First-principles data

Compound	Case	Functional	Remark	Shortest bond length Zr-Cl [Å]	Longest bond length Zr-Cl [Å]	Shortest bond length Zr-O (to the surface) [Å]	Longest bond length Zr-O (to the surface) [Å]	Height above the adsorbate-free surface's top heavy atom [Å]
Ge(100)-(2×1), with one OH and one H on each dimer, and every OH on the same side of the row	Zr atom (in Cl3Zr; bonded to 3 Cl, and to 2 O of the surface) of the adsorbed product of the step O-H* + ZrCl4 → O-ZrCl3* + HCl, coverage 0.78 per nm²	r2SCAN+rVV10	the product may have lower forms	2.35	2.44	1.91	2.26	1.1